First-principles data

compound & space group & case & method & result \\
\hline
ordered PtS$_{0.75}$Se$_{1.25}$ & P3m1, trigonal & - & LDA & computed E$_{gap}$ 0.00 eV \\
Zn2Cd4SeTe5 & P3m1 & -3% biaxial strain in the (0001) plane & Stillinger-Weber (force field) & strain energy per atom 16.18 meV atom⁻¹; mean biaxial stress (tension positive) -2.751 GPa \\